Simulation summary

methylated amorphous SiO2 (a model of SiOCH), with 2.8 Si-CH3 and 1.4 OH per nm², carrying the product of O-H* + CoCp(CO)2 → O-Co(CO)2* + CpH, reaction Co(CO)2* + H2 → CoH(CO)2* + H* (with that H on an atom that held the fragment), in-plane cell area 1.45 nm² by r2SCAN+rVV10 (remark: one patch of a glass that a learned potential made; the slab may have a lower form) => Bader charge of the reacting O atom at the transition state -1.41 e, Bader charge of the reacting Co atom at the transition state 0.75 e